According to ωB97M-V//ωB97X-D3(BJ), gaseous CuS⁺ (triplet, cation of: copper monosulfide) (remark: the singlet is spin-contaminated, so the true gap is probably about twice this) has a triplet-to-singlet electronic energy change of 0.42 eV.